compound, symmetry, case, functional, remark, result
BiSbSe2Te, "Cm, monoclinic", "S_Se defect (site 1 of 4), 1 in 12", LDA, -, substitutional energy -0.04 eV
Ti2HfN3, "P-3m1, trigonal", -, SevenNet-l3i5 (machine-learned potential), -, elastic modulus C44 152.8 GPa
Ti2CN, "R-3m, rhombohedral", "neutral V_C defect, 28-atom cell, from the pure elements", LDA, doubtful: it includes the strain energy of another functional's geometry, defect formation energy 0.79 eV
Al6AsP5, "Cm, monoclinic", -, optB88-vdW, -, computed E_gap 1.58 eV
TiZrSrBaO6, "F-43m, cubic", -, MACE-MPA-0 (machine-learned potential), -, mean atomic volume 13.8 A^3/atom
indium(III) nitride (11-20), -, 3.5 Å film, MACE-MPA-0+D3(BJ) (machine-learned potential), -, specific surface energy 1.31 J/m²
B2NP, R3m, "(11-20) surface, 5.8 Å film", HSE03, "doubtful: the cells may differ in a second way, such as a distortion that only some of them made, so their differences needn't come from the stated change", computed direct band gap 1.821 eV
GeSi3 (11-20), "R3m, rhombohedral", "11.6 Å film, hydrogen-capped", LDA, -, computed direct band gap 0.831 eV
Ta2Rh2TeS7, -, sheet, PET-MAD-S 1.6 (machine-learned potential), -, ΔE_mix vs. isostructural 2D TaRhTe4 and 2D TaRhS4 -41.96 meV per atom
nickel monophosphide, "Pbca, orthorhombic", -, WC, -, computed E_gap 0.00 eV
Mo3WTe4SSe3, "Pm, monoclinic", -, PET-OMAD-S (machine-learned potential), doubtful: it includes the strain energy of another functional's geometry, ΔE_f -0.46 eV/atom
Si7Ge, "P-43m, cubic", -, PET-OMat-S (machine-learned potential), -, bulk elastic modulus 84 GPa